r²SCAN gives Ir2SiS3 [P21] a formation energy of -0.6 eV per atom.